Simulation summary

Task: estimate the r2SCAN result for Al$_{2}$Ru$_{2}$Mg (#127).
Answer: interband part of Im ε(ω) at a photon energy of 0.5 eV 34, interband part of Im ε(ω) at a photon energy of 0.75 eV 68, interband part of Im ε(ω) at a photon energy of 1 eV 33, interband part of Im ε(ω) at a photon energy of 1.25 eV 22, interband part of Im ε(ω) at a photon energy of 1.5 eV 19 and interband part of Im ε(ω) at a photon energy of 2 eV 14